First-principles data

When Zr8C2N (C2/m) is calculated with r2SCAN, the colour CIELAB (L*) is 75, the colour CIELAB (a*) is 0.00, the colour CIELAB (b*) is 2 and the colour CIELAB (C*) is 2.
When Rh₅CuAl₄ (P4/mmm, #123) is calculated with r2SCAN, the colour CIELAB (L*) is 76, the colour CIELAB (a*) is 4, the colour CIELAB (b*) is 1 and the colour CIELAB (C*) is 4.
We ran r2SCAN on LiCeNi₄ (F4̄3m, #216) and found that its colour CIELAB (L*) is 81, its colour CIELAB (a*) is 1, its colour CIELAB (b*) is 5 and its colour CIELAB (C*) is 5.
We ran r2SCAN+rVV10 on CuHTe (P1̄, #2) and found that its colour CIELAB (L*) is 66, its colour CIELAB (a*) is -3, its colour CIELAB (b*) is 24 and its colour CIELAB (C*) is 24.
We ran r2SCAN on CuS (P6₃mc, #186) and found that its colour CIELAB (L*) is 86, its colour CIELAB (a*) is 6, its colour CIELAB (b*) is 66 and its colour CIELAB (C*) is 66.
When Sr₂Rh₅Ge₄ (Fmmm, #69) is calculated with r2SCAN, the colour CIELAB (L*) is 76, the colour CIELAB (a*) is -1, the colour CIELAB (b*) is 9 and the colour CIELAB (C*) is 9.
When Sc₃Ru₃AsP₂ (P6̄2m, #189) is calculated with r2SCAN, the colour CIELAB (L*) is 74, the colour CIELAB (a*) is 3, the colour CIELAB (b*) is -1 and the colour CIELAB (C*) is 4.
We ran r2SCAN on Mn₂TiGe (Fm3̄m, #225) and found that its colour CIELAB (L*) is 76, its colour CIELAB (a*) is 4, its colour CIELAB (b*) is 1 and its colour CIELAB (C*) is 4.
When Ba₄MgIn₂ (R3̄m, #166) is calculated with r2SCAN, the colour CIELAB (L*) is 77, the colour CIELAB (a*) is -5, the colour CIELAB (b*) is 1 and the colour CIELAB (C*) is 5.
We ran r2SCAN on Mg₂Ag₃Ga₂ (Immm, #71) and found that its colour CIELAB (L*) is 88, its colour CIELAB (a*) is 2, its colour CIELAB (b*) is 0.00 and its colour CIELAB (C*) is 2.
We ran r2SCAN on TiNbC₂ (P4/mmm, #123) and found that its colour CIELAB (L*) is 66, its colour CIELAB (a*) is 1, its colour CIELAB (b*) is -8 and its colour CIELAB (C*) is 8.
When Nb₂PdPt (Cmmm, #65) is calculated with r2SCAN, the colour CIELAB (L*) is 83, the colour CIELAB (a*) is -1, the colour CIELAB (b*) is 10 and the colour CIELAB (C*) is 10.